Simulation summary

DFT-LDA run on α-In2Se3 bilayer whose upper layer (4-fold side down) shifts laterally from BcCaB to CaAbC over an AcBbA lower layer (4-fold side up), +1% equibiaxial strain, bottom-up stacking notation, uppercase anions (remark: the same calculation in r2SCAN+rVV10 missed its lab check; a layer's own planes slip at some shifts, so it may keep its form only by symmetry) finished: shear domain wall width (Frenkel-Kontorova model) = 3.20 nm
rev-vdW-DF2 run on bilayer SnSe2 in antiparallel alignment as it slides from the AbC AcB to the AbC BaC configuration, 4 GPa out-of-plane compression, bottom-to-top site notation, anions capitalized (remark: the same calculation in r2SCAN+rVV10 missed its lab check; sensitive to the choice of valence shells) finished: shear domain wall width (Frenkel-Kontorova model) = 1.81 nm
r2SCAN+rVV10 run on a parallel bilayer of H-MoTe2 sliding from AbA BcB to AbA CaC stacking, under a vertical pressure of 1 GPa, sites lettered from the bottom, anions in capitals (remark: this method missed its lab check) finished: shear domain wall width (Frenkel-Kontorova model) = 3.01 nm
optB86b-vdW run on a parallel bilayer of MoS2 sliding from AbA BcB to AbA CaC stacking, at -1% biaxial strain, sites lettered from the bottom, anions in capitals (remark: the same calculation in r2SCAN+rVV10 missed its lab check; sensitive to the choice of valence shells) finished: shear domain wall width (Frenkel-Kontorova model) = 4.10 nm
optB86b-vdW run on 0°-aligned WSe2 bilayer undergoing interlayer slip from AbA-BcB to AbA-CaC stacking, -1% equibiaxial strain, bottom-up stacking notation, uppercase anions (remark: the same calculation in r2SCAN+rVV10 missed its lab check; sensitive to the choice of valence shells) finished: shear domain wall width (Frenkel-Kontorova model) = 4.35 nm
DFT-LDA run on 0°-aligned MoSe2 bilayer undergoing interlayer slip from AbA-BcB to AbA-CaC stacking, 4 GPa out-of-plane compression, bottom-to-top site notation, anions capitalized (remark: the same calculation in r2SCAN+rVV10 missed its lab check) finished: shear domain wall width (Frenkel-Kontorova model) = 2.22 nm
rev-vdW-DF2 run on bilayer HfSe2 in antiparallel alignment as it slides from the AbC AcB to the AbC BaC configuration, +4% equibiaxial strain, bottom-up stacking notation, uppercase anions (remark: the same calculation in r2SCAN+rVV10 missed its lab check; sensitive to the choice of valence shells) finished: shear domain wall width (Frenkel-Kontorova model) = 4.29 nm
rev-vdW-DF2 run on parallel InSe homobilayer undergoing a sliding-induced stacking transition from AbbA BccB to AbbA CaaC, +4% equibiaxial strain, bottom-up stacking notation, uppercase anions (remark: the same calculation in r2SCAN+rVV10 missed its lab check; sensitive to the choice of valence shells) finished: shear domain wall width (Frenkel-Kontorova model) = 2.92 nm
rev-vdW-DF2 run on bilayer ZrSe2 in antiparallel alignment as it slides from the AbC AcB to the AbC BaC configuration, 4 GPa out-of-plane compression, bottom-to-top site notation, anions capitalized (remark: the same calculation in r2SCAN+rVV10 missed its lab check; sensitive to the choice of valence shells) finished: shear domain wall width (Frenkel-Kontorova model) = 2.60 nm